- Rh2GeS5 in No. 2: r2SCAN+rVV10 density 5.05 g/cm³, energy above competing phases 41 meV/atom, cohesive energy 4.40 eV/atom
- Ir2Ni3BaO12 in No. 147: r2SCAN meta-GGA density 6.95 g/cm³, energy above competing phases 55 meV/atom, cohesive energy 4.71 eV/atom
- AlFeSb in No. 46: r2SCAN+rVV10 density 6.91 g/cm³, energy above competing phases 150 meV/atom, cohesive energy 3.86 eV/atom, states at Fermi level 0.10 per eV per atom
- Sc6MgK8GeS16 in No. 10: HSE06 hybrid DFT density 2.72 g/cm³